First-principles data

vacant oxygen site near the boundary between (001)-oriented SnO and its amorphous Al2O3 overlayer, distance from interface 2 into SnO = 2.8 Å, 4 bonds to Sn; TASK (remark: one site in one model; one charge is only metastable; not converged with the cell's size; the same calculation in HSE06 missed its lab check); energy of the +2/+1 transition level relative to the valence-band edge of SnO: -0.15 eV